AlN (aluminium nitride), zirconium-on-aluminum substitution paired with a zirconium-on-aluminum substitution, charge -1, spin 1/2, about Cs symmetry, nucleus: Al with 4 N at 1.87 to 1.89 Å, 2.82 Å from the atom with the most spin, mean of 2 alike by PBEsol on HSE06 geometries → quadrupole coupling constant CQ(²⁷Al) -3.35 MHz, spin-up minus spin-down electron count in the atom's Voronoi cell 0.043 electrons
α-aluminum(III) oxide (R-3c, rhombohedral), carbon-on-aluminum substitution paired with a germanium-on-aluminum substitution, charge -1, spin 1/2, about C3 symmetry, nucleus: Al with 6 O at 1.84 to 1.98 Å, 3.1 Å from the atom with the most spin, mean of 3 alike by PBEsol on HSE06 geometries (remark: this charge is never the stable one) → quadrupole coupling constant CQ(²⁷Al) 3.85 MHz, spin-up minus spin-down electron count in the atom's Voronoi cell 0.002 electrons